DFT results

Compound, Case, Theory, Remark, Bulk-referenced out-of-plane strain between cation planes 1 and 2 (labeled from the face with positive bound polarization charge) [%], Bulk-referenced out-of-plane strain between cation planes 2 and 3 (labeled from the face with positive bound polarization charge) [%], Bulk-referenced out-of-plane strain between cation planes 3 and 4 (labeled from the face with positive bound polarization charge) [%], Bulk-referenced out-of-plane strain between cation planes 5 and 6 (labeled from the face with positive bound polarization charge) [%]
a free-standing (101) film of 8 cation layers cut from polar orthorhombic (Pca21) Hf0.5Zr0.5O2, "polar axis c, Hf and Zr in alternate planes, with 2 × (O replaced by 2 F) on each face per 37 Å² cell", r²SCAN+rVV10, not checked against measurements; it may have no barrier to the lower form; only metastable, 2.9, -3.7, -0.2, -1.1